Calculated properties

IrCdRbBr$_{4}$Cl$_{2}$ (C2, #5), +3.6% biaxial strain in the (100) plane, other dimensions held
functional: r2SCAN
average nearest-neighbor distance: 2.578 Å
d$_{min}$(Rb–first shell): 3.350 Å
distance from rubidium to the furthest atom in its first coordination sphere: 3.693 Å

Fe$_{7}$Pd$_{2}$ (P-31m, #162), on the lattice of Co2Fe7
functional: r2SCAN
average nearest-neighbor distance: 2.382 Å

Cd$_{3}$PbSe$_{2}$S$_{2}$ (C2, #5), +3% shear strain between [001] and [010]
functional: PBEsol
average nearest-neighbor distance: 2.587 Å
d$_{min}$(Cd–first shell): 2.506 Å
distance from cadmium to the furthest atom in its first coordination sphere: 2.686 Å

BeTe (beryllium telluride) (F-43m, #216), +1.5% shear strain between [110] and [001]
functional: r2SCAN
average nearest-neighbor distance: 2.443 Å
d$_{min}$(Te–first shell): 2.443 Å
distance from tellurium to the furthest atom in its first coordination sphere: 2.462 Å

InGe$_{2}$Te$_{3}$ (P-3m1, #164), on the lattice of InSn2Te3
functional: PBEsol
average nearest-neighbor distance: 3.090 Å
mean distance d$_{avg}$ of the 6 nearest atoms from the Ge site: 3.075 Å

RhAgCs$_{2}$F$_{6}$ (Fm-3m, #225), on the lattice of Cs2KRhF6
functional: r2SCAN
average nearest-neighbor distance: 2.306 Å
mean distance d$_{avg}$ of the 6 nearest atoms from the Ag site: 2.514 Å

SnSi3 (P-4m2), +3% uniaxial strain along [100], other dimensions held
functional: r2SCAN
average nearest-neighbor distance: 2.458 Å
d$_{min}$(Si–first shell): 2.408 Å
distance from silicon to the furthest atom in its first coordination sphere: 2.594 Å

SnTiTe$_{4}$ (P3m1, #156), +1.5% biaxial strain in the (0001) plane, other dimensions held
functional: r2SCAN+rVV10
average nearest-neighbor distance: 2.874 Å
d$_{min}$(Te–first shell): 2.817 Å
distance from tellurium to the furthest atom in its first coordination sphere: 2.931 Å

AgAlSTe (I212121), on the lattice of AgGaSTe
functional: r2SCAN
average nearest-neighbor distance: 2.453 Å
mean distance d$_{avg}$ of the 4 nearest atoms from the Al site: 2.443 Å

Ga$_{2}$ZnAu$_{3}$ (P4/mmm, #123), on the lattice of Ir3ZnGa2
functional: r2SCAN
average nearest-neighbor distance: 2.603 Å
mean distance d$_{avg}$ of the 8 nearest atoms from the Au site: 2.610 Å

PtMgZnSb (F-43m, #216), on the lattice of LiMgPtSb
functional: r2SCAN
average nearest-neighbor distance: 2.806 Å
mean distance d$_{avg}$ of the 8 nearest atoms from the Zn site: 2.806 Å

Mg2SeTe (P3m1), +4.5% shear strain between [0001] and [1-100]
functional: r2SCAN
average nearest-neighbor distance: 2.628 Å
d$_{min}$(Mg–first shell): 2.573 Å
distance from magnesium to the furthest atom in its first coordination sphere: 2.804 Å